Computed values

A dilute Li solute in Fe5Ir4 (space group I4/mmm) was studied in r2SCAN, where its E_sol(Li) equals 0.01 eV, its ΔH_sol(Li) at saturation equals 0.35 eV and its change in crystal volume on incorporating a single lithium impurity equals -1.8 Å³. Li at infinite dilution in Zr₃InN (space group Cmcm) was studied in r2SCAN, where its E_sol(Li) equals 0.69 eV, its ΔH_sol(Li) at saturation equals 0.73 eV and its change in crystal volume on incorporating a single lithium impurity equals -3.3 Å³.